{"compound": "monoclinic zirconium dioxide", "system": "Pt_Zr defect, net spin 1 μB at charge -3 and 0 μB at charge -4, in a metastable form at charge -3", "method": "r2SCAN", "remark": "it has rearranged away from the named sites; one charge is never the lowest (negative U); this method missed its lab check", "charge-state transition level (3−/4−) referenced to the VBM [eV]": 2.79, "charge-state transition level (3−/4−) under the CBM [eV]": 1.36}
{"compound": "HfZrO4", "space_group": "Pc", "system": "Fe on Hf's site, net spin 4 μB at charge +2 and 5 μB at charge +1, in a metastable form at charge +1", "method": "DD-r2SCAN", "remark": "the same atoms are lower as another defect; the host itself traps this carrier about as well", "charge-state transition level (2+/+) referenced to the VBM [eV]": 0.67, "charge-state transition level (2+/+) under the CBM [eV]": 5.66}